DFT results

Crystal, Space group, Functional, Total energy with respect to the Fd-3m-ordered phase [meV atom⁻¹]
ordered Sc0.5Ga0.5N, R-3m, MACE-MPA-0 (machine-learned potential), -6.141